C (space group Fd-3m), O on C's site, charge -1, 1 unpaired electron by DFT-HSE06 (remark: rough, as its spin state depends on the k-points) → minimum principal value of the onsite force-constant tensor Φ_ii of the oxygen atom 11.9 eV/Å², on-site force constant of O along the intermediate principal axis 30.0 eV/Å², largest eigenvalue of the on-site force-constant matrix of O 53.3 eV/Å²
ZB gallium monoarsenide, oxygen at the arsenic position, neutral, off-center O, 1 unpaired electron by DFT-r2SCAN → minimum principal value of the onsite force-constant tensor Φ_ii of the oxygen atom 2.6 eV/Å², on-site force constant of O along the intermediate principal axis 9.9 eV/Å², largest eigenvalue of the on-site force-constant matrix of O 9.9 eV/Å²
zinc-blende GeSi (space group F-43m), interstitial O, ordered model, neutral by DFT-r2SCAN (remark: rough, as an atom is too loosely held to be harmonic) → minimum principal value of the onsite force-constant tensor Φ_ii of the oxygen atom 0.8 eV/Å², on-site force constant of O along the intermediate principal axis 3.9 eV/Å², largest eigenvalue of the on-site force-constant matrix of O 53.3 eV/Å²
cubic BAs (space group F-43m), O on As's site, charge +1, O relaxed off the site by DFT-HSE06 (remark: from a small supercell, whose images affect the defect strongly) → minimum principal value of the onsite force-constant tensor Φ_ii of the oxygen atom 5.9 eV/Å², on-site force constant of O along the intermediate principal axis 11.2 eV/Å², largest eigenvalue of the on-site force-constant matrix of O 28.7 eV/Å²
wurtzite aluminium nitride (space group P63mc), oxygen at the nitrogen position, net charge +1 e by DFT-PBEsol → minimum principal value of the onsite force-constant tensor Φ_ii of the oxygen atom 12.0 eV/Å², on-site force constant of O along the intermediate principal axis 12.2 eV/Å², largest eigenvalue of the on-site force-constant matrix of O 12.2 eV/Å²
zinc-blende aluminium antimonide, oxygen interstitial, net charge -2 e by DFT-r2SCAN → minimum principal value of the onsite force-constant tensor Φ_ii of the oxygen atom 4.7 eV/Å², on-site force constant of O along the intermediate principal axis 17.4 eV/Å², largest eigenvalue of the on-site force-constant matrix of O 17.4 eV/Å²
beta-trisilicon tetranitride, oxygen interstitial, neutral charge state by DFT-PBEsol → minimum principal value of the onsite force-constant tensor Φ_ii of the oxygen atom 5.1 eV/Å², on-site force constant of O along the intermediate principal axis 13.0 eV/Å², largest eigenvalue of the on-site force-constant matrix of O 24.3 eV/Å²
zinc-blende indium monophosphide, oxygen at the phosphorus position, net charge +1 e by DFT-PBEsol → isotropic on-site force constant of O 5.3 eV/Å²
zinc-blende AlAs (space group F-43m), O on As's site, charge -1, O relaxed off the site by DFT-HSE06 → minimum principal value of the onsite force-constant tensor Φ_ii of the oxygen atom 4.4 eV/Å², on-site force constant of O along the intermediate principal axis 8.7 eV/Å², largest eigenvalue of the on-site force-constant matrix of O 17.2 eV/Å²
bixbyite diindium trioxide (space group Ia-3) by DFT-r2SCAN → minimum principal value of the onsite force-constant tensor Φ_ii of the oxygen atom 8.9 eV/Å², on-site force constant of O along the intermediate principal axis 9.8 eV/Å², largest eigenvalue of the on-site force-constant matrix of O 16.5 eV/Å²
diamond cubic elemental silicon (space group Fd-3m), substitutional oxygen, spin-1/2 defect with net charge -1, off-site O in a vacancy-interstitial-type geometry by DFT-PBEsol (remark: from a small supercell, whose images affect the defect strongly; rough, as an atom is too loosely held to be harmonic; sensitive to a small gap between the defect's levels) → minimum principal value of the onsite force-constant tensor Φ_ii of the oxygen atom 1.6 eV/Å², on-site force constant of O along the intermediate principal axis 4.1 eV/Å², largest eigenvalue of the on-site force-constant matrix of O 34.8 eV/Å²
cubic aluminum monophosphide, oxygen at the phosphorus position, relaxed off-site O configuration, +1 charge state by DFT-HSE06 → minimum principal value of the onsite force-constant tensor Φ_ii of the oxygen atom 5.9 eV/Å², on-site force constant of O along the intermediate principal axis 11.3 eV/Å², largest eigenvalue of the on-site force-constant matrix of O 11.3 eV/Å²
zinc-blende GaP (space group F-43m), interstitial O, neutral by DFT-HSE06 (remark: rough, as an atom is too loosely held to be harmonic) → minimum principal value of the onsite force-constant tensor Φ_ii of the oxygen atom 1.0 eV/Å², on-site force constant of O along the intermediate principal axis 4.5 eV/Å², largest eigenvalue of the on-site force-constant matrix of O 51.9 eV/Å²
zinc-blende boron monophosphide (space group F-43m), oxygen at the phosphorus position, relaxed off-site O configuration, -1 charge state by DFT-r2SCAN → minimum principal value of the onsite force-constant tensor Φ_ii of the oxygen atom 4.8 eV/Å², on-site force constant of O along the intermediate principal axis 9.1 eV/Å², largest eigenvalue of the on-site force-constant matrix of O 31.1 eV/Å²
monoclinic gallium sesquioxide, threefold-coordinated O site with two octahedral Ga neighbors by DFT-r2SCAN → minimum principal value of the onsite force-constant tensor Φ_ii of the oxygen atom 6.2 eV/Å², on-site force constant of O along the intermediate principal axis 15.0 eV/Å², largest eigenvalue of the on-site force-constant matrix of O 27.0 eV/Å²